## tetragonal RbKMg2Sb2 in P4mm, No. 99
vdW-DF2 results
theoretical band gap Eg: 0.92 eV

## cubic MgAg5 in F-43m, No. 216
DFT (r2SCAN) results
remark: without LO-TO splitting
highest-frequency Γ mode without LO–TO splitting: 268 cm^-1

## tetragonal Ag5Al in P4/mmm, No. 123, uniaxial ε_[100] = +1.5%, ε⊥ = 0
v2-sregTM results
DOS near EF (about ±0.2 eV): 0.289 states/eV per atom

## Nb2C in P42/mnm
DFT (LDA) results
mean atomic volume: 13.6 Å³ per atom

## rhombohedral ordered GaP0.8Sb0.2 in R3m, No. 160, P = 4.5 GPa
DFT (PBEsol) results
mean atomic volume: 20.5 Å³ per atom

## tetragonal Ti2PdPtZn2In2 in P-4m2, No. 115
HISS results
DOS near EF (about ±0.2 eV): 0.339 states/eV per atom

## hexagonal ZrIrP in P-62m, No. 189
DFT (PBEsol) results
remark: doubtful
electrical resistivity at 300 K: 393.3 uOhm cm

## YAgCuIn in F-43m, on the lattice of ScAgCuIn
DFT (PBEsol) results
DOS near EF (about ±0.2 eV): 0.312 states/eV per atom
average electron speed at the Fermi level: 7.310 10⁵ m/s
polarization-averaged intraband plasma energy: 5.022 eV
directionally averaged resistivity–mean free path product: 14.58 10⁻¹⁶ Ω m²

## rhombohedral B2PSb in R3m, No. 160, +3% equibiaxial strain in (0001)
PET-OMat-S (machine-learned potential) results
average κL at 300 K: 85.84 W/(m·K)
κL perpendicular to c at 300 K: 83.35 W/(m·K)
lattice thermal conductivity κL along c at 300 K: 90.82 W/(m·K)
average lattice thermal conductivity of the isotopically pure crystal at 300 K: 92.76 W/(m·K)

## hexagonal Pb2CGe in P63mc, No. 186
DFT (r2SCAN) results
softest optical mode frequency at q = 0 (negative if unstable): 24.94 cm^-1

## Heusler TaNi2Al
DFT (PBEsol) results
remark: without LO-TO splitting
highest-frequency Γ mode without LO–TO splitting: 303 cm^-1

## Ca3Ga2Sb4 in C2/c
hybrid DFT (HSE06) results
average electron effective mass: 0.33 mₑ